Calculated properties

[GGA-PBEsol] ClNdO4Sb2 (P4/mmm, tetragonal): density = 6.453 g/cm³, mean distance to the nearest neighbour = 2.331 Å, lattice constant a = 3.803 Å, lattice constant c = 8.668 Å, mean distance from the Sb site to its 4 nearest neighbours = 2.166 Å
[MACE-MPA-0+D3(BJ) (machine-learned potential)] Ag2Ba2SeTe2 (C2/m, monoclinic): lowest optical phonon at the zone centre (negative if imaginary) = 37.16 cm⁻¹
[MVS] Co3Fe (P-6m2, hexagonal): density of states within about 0.2 eV of the Fermi level = 0.942 states/eV per atom, mean Fermi velocity = 2.679 10⁵ m/s, spin polarisation near the Fermi level = -74.90 %, largest spin moment on one atom = 2.726 μB
[r2SCAN+rVV10] Ta2Sn3S10 (P-3m1): calculated band gap = 0.00 eV
[GFN1-xTB (tight binding)] GeSi2 (P-3m1, trigonal), biaxial ε_∥ = -1.2%, (0001) plane: energy relative to the unstrained cell = 3.678 meV/atom, mean in-plane stress, positive in tension = -2.167 GPa
[GGA-PBEsol] C2SiZr (P3m1, trigonal), biaxial ε_∥ = +0.75%, (0001) plane: mean electron mass = 0.31 electron masses
[HSE] AlBa2P2 (Cmc21, orthorhombic), at the lattice parameters of Ba2InP2 (remark: doubtful): density of states within about 0.2 eV of the Fermi level = 0.236 states/eV per atom
[SevenNet-l3i5+D3(BJ) (machine-learned potential)] AsCaHg (C2/m, monoclinic): energy of formation = -0.67 eV per atom